Computed values

a-SiO₂ with a surface OH coverage of 4.1 per nm², reaction O-H* + MoF6 → O-MoF5* + HF at a full inhibitor layer of (dimethylamino)trimethylsilane (bound by SiMe3(NMe2) + H* → SiC3H9* + C2H7N; 2.8 per nm²), less one molecule per cell,, 1.45 nm² supercell, gas pressure 10 Pa by transition-state theory on optB88-vdW//r2SCAN+rVV10 (remark: not checked against measurements; one patch of a glass that a learned potential made; the slab has a lower form; with estimated vibrations) -> Arrhenius activation energy of the reaction from the adsorbed state (400 °C) 1.02 eV, log10 of the rate constant of the reaction from the adsorbed state in s⁻¹ (400 °C) 3.6, log10 of the reverse rate constant in s⁻¹ (400 °C) 6.6, log10 of the reaction probability per collision (400 °C) -8.9